DFT results

- InCoIrHf (space group F-43m, #216), Fe dopant on a Co site (Fe_{Co}), sublattice concentration 1/8: GGA-PBEsol density of states within about 0.4 eV of the Fermi level 0.462 states/eV per atom, spin polarisation near the Fermi level 29.18 %, net spin moment of the cell 7.104 μB, largest spin moment on one atom 1.032 μB
- In2Te3 (space group R-3c), (0001) surface, 13.3 Å film: GGA-PBEsol calculated band gap 0.0 eV; vs expt.: bulk In2Te3 (F-43m): band gap = 1.0 eV (298 K)